Cs2 P1 Se5 (P-1, no. 2)
functional: r2SCAN+rVV10
formation energy: -0.78 eV/atom

K1 La4 Se5 (C2/m, no. 12)
functional: DFT-r2SCAN
formation energy: -2.17 eV/atom